Calculated properties

## LiNiGe (P63/mmc), (0001) surface, no spin
DFT (r2SCAN) results
E$_{vac}$ − E$_{F}$: 3.28 eV

## BaSrPt2O6 (P31m)
DFT (r2SCAN) results
net magnetization: 0.00 μB per atom

## intermetallic RhPd$_{6}$Ag$_{7}$Zn$_{6}$(100) surface (Cm, no. 8)
DFT (r2SCAN) results
surface energy per unit area: 1.11 J/m^2

## intermetallic Ta$_{6}$Pd$_{16}$Ga$_{7}$ (Fm$\bar{3}$m, no. 225)
a learned potential, on a structure that the potential relaxed and DFT didn't results
volume after relaxation with a machine-learning interatomic potential instead of DFT: 15.14 Å^3/atom
E$_{f}$ (MLIP energy and geometry, not DFT-relaxed): -0.460 eV per atom
ML-potential decomposition energy (negative if stable, structure relaxed by the potential and not by DFT): 141 meV per atom

## copper zinc scandium oxide (CuZnScO$_{3}$) (R3m, no. 160), (01$\bar{1}$2) surface plane
DFT (r2SCAN) results
surface energy per unit area: 1.40 J/m^2

## orthorhombic perovskite YGaO$_{3}$
r2SCAN+rVV10 results
modulus of rigidity: 96 GPa
tensile modulus: 250 GPa

## Zn$_{3}$SeS$_{2}$ (Cc, no. 9)
hybrid DFT (HSE06) results
calculated band gap: 2.90 eV

## V$_{48}$Ga$_{15}$BC$_{16}$ (Pmm2, no. 25)
DFT (r2SCAN) results
calculated density: 6.46 g/cc
energy above the lowest-energy combination of other phases: 28 meV per atom
atomization energy per atom: 5.42 eV per atom
total density of states (TDOS) at E$_{F}$: 0.55 per eV per atom

## calcium iron oxide (CaFeO$_{4}$) (I4$_{1}$/a, no. 88)
r2SCAN+U results
ΔE$_{f}$: -1.62 eV per atom

## cesium nickel boride (CsNi$_{3}$B$_{3}$) (Cmcm, no. 63)
DFT (r2SCAN) results
ΔE$_{f}$: -0.15 eV per atom

## Mn$_{3}$O$_{2}$(TeO$_{3}$)$_{2}$ (C2, no. 5)
r2SCAN+U+rVV10 results
remark: the magnetic order is undecided
net magnetization: 0.23 μB per atom

## intermetallic Rh$_{5}$Bi$_{8}$ (C2/m, no. 12)
r2SCAN+rVV10 results
bulk elastic modulus: 65 GPa

## Ba$_{2}$Sr$_{2}$Ni$_{8}$CrV$_{7}$O$_{32}$ (P1, no. 1)
r2SCAN+U results
maximum magnetic moment on an individual atom: 1.68 μ_B
J$_{s}$: 0.00 T
energy advantage of parallel spin alignment over the best alternative arrangement: -24 meV per magnetic atom

## Ba$_{7}$Cu$_{8}$PtSi$_{16}$O$_{48}$ (P1, no. 1)
HSE06, of the electrons alone, at long wavelengths results
RI: 1.702
birefringence Δn: 0.081

## intermetallic LaRh$_{2}$Al$_{3}$ (P6/mmm, no. 191)
DFT (r2SCAN) results
rms group velocity of electrons at the Fermi energy: 4.93 10⁵ m/s
Drude plasma frequency for E ∥ a: 3.44 eV
plasma energy along the b direction: 3.44 eV
ω$_{p}$ (E ∥ c): 5.81 eV

## intermetallic W$_{4}$Mo (I4/mmm, no. 139), Cu as a dilute alloying solute
DFT (r2SCAN) results
enthalpy of solution of Cu: 1.30 eV
ΔH$_{sol}$(Cu) at saturation: 1.30 eV
lattice volume change per dissolved copper atom: -3.1 Å3
heat of solution at saturation minus that from the element: 0.00 eV

## Ni(HCO$_{2}$)$_{2}$·2H$_{2}$O (P2$_{1}$/c, no. 14)
r2SCAN+U results
bulk elastic modulus: 36 GPa

## Zn15GeS16 (I-43m), neutral Zn vacancy
DFT (r2SCAN) results
change in total supercell magnetisation on introducing a vacancy: 0.00 μ_B

## yttrium zirconium nitride (YZr$_{2}$N$_{3}$) (P$\bar{3}$m1, no. 164)
DFT (r2SCAN) results
modulus of rigidity: 157 GPa
tensile modulus: 385 GPa

## BaCaAl$_{4}$Si$_{4}$O$_{16}$ (P$\bar{3}$, no. 147)
r2SCAN+rVV10 results
ΔE$_{f}$: -3.29 eV per atom

## Cd2TiS4 (I-42m)
HSE06+D3 results
V/N: 24.3 Å^3/atom

## thorium indium antimonide (Th$_{2}$InSb) (Fm$\bar{3}$m, no. 225), (110) surface plane
r2SCAN+rVV10 results
E$_{vac}$ − E$_{F}$: 3.80 eV

## strontium ruthenium arsenide (Sr$_{8}$Ru$_{15}$As$_{16}$) (P$\bar{4}$m2, no. 115)
DFT (r2SCAN) results
ΔE$_{f}$: -0.76 eV per atom

## ZnBe$_{3}$Se$_{3}$S (Pmn2$_{1}$, no. 31)
DFT (r2SCAN) results
net magnetization: 0.00 μB per atom

## uranium zirconium phosphide (U$_{2}$Zr$_{6}$P$_{9}$) (P$\bar{3}$1m, no. 162)
DFT (r2SCAN) results
maximum magnetic moment on an individual atom: 1.94 μ_B
J$_{s}$: 0.14 T
magnitude of the spin polarization at the Fermi level: 43 %
energy advantage of parallel spin alignment over the best alternative arrangement: 12 meV per magnetic atom

## copper vanadium oxide (CuV$_{2}$O$_{6}$) (P$\bar{1}$, no. 2), transition: Néel
HSE06 fit to orders results
Curie-Weiss temperature from HSE06 energy mapping: -10 K

## Ba$_{3}$SiO$_{5}$ (I4/mcm, no. 140)
hybrid DFT (HSE06) results
calculated lowest direct bandgap: 5.00 eV

## KBa$_{3}$Sn$_{2}$TaO$_{10}$ (P4/mmm, no. 123)
DFT (r2SCAN) results
calculated density: 6.79 g/cc
energy above the lowest-energy combination of other phases: 12 meV per atom
atomization energy per atom: 5.60 eV per atom

## niobium germanide (Nb$_{2}$Ge) (Pnma, no. 62)
DFT (r2SCAN) results
ΔE$_{f}$: -0.51 eV per atom

## intermetallic Fe$_{3}$Pd$_{4}$ (C2/m, no. 12)
DFT (r2SCAN) results
calculated band gap: 0.00 eV

## intermetallic TaNi$_{4}$Be(112) surface (P4/nmm, no. 129), NM calculation
DFT (r2SCAN) results
surface energy per unit area: 2.70 J/m^2

## alpha-Mg$_{3}$N$_{2}$
DD-r2SCANH results
difference between the lowest direct and fundamental band gaps (E$_{dir}$ − E$_{g}$) in DD-r2SCANH: 0.00 eV